Simulation summary

formula  case  method  remark  electron affinity χ [eV]
ordered MoS0.5Se1.5  2D sheet, in-plane strain: -0.8%, biaxial  r2SCAN meta-GGA  doubtful  4.2
As2Se3  sheet, +2.4% uniaxial strain in its plane, at right angles to a shortest lattice vector, other dimensions held  r2SCAN meta-GGA  -  4.6
WMo3O12  sheet, +1% uniaxial strain in its plane, at right angles to a shortest lattice vector  HSEsol  doubtful  8.0
Ba3SnO4  sheet, +2% uniaxial strain along a shortest lattice vector, other dimensions held  HSE06@PBE  doubtful  2.9